As1 B2 Sb1 (P3m1, #156) was studied in GGA-PBEsol, where its c33 equals 317.1 GPa, its c44 equals 83.65 GPa, its polycrystalline Poisson's ratio ν (Hill average) equals 0.167, its Vickers hardness HV from an empirical formula equals 15.47 GPa, its longitudinal wave speed cL in a polycrystal equals 6.672 km s⁻¹ and its shear sound speed (polycrystalline) equals 4.220 km s⁻¹.